| compound | space group | case | functional | harmonic mean of the directional hole effective masses [mₑ] | total energy with respect to the C2 configuration with 67% unlike-atom pairs [meV per atom] |
|---|---|---|---|---|---|
| Mg2SiGeP2As2 | P1 | P1 order with 58% unlike pairs | PBEsol | 0.279 | -0.362 |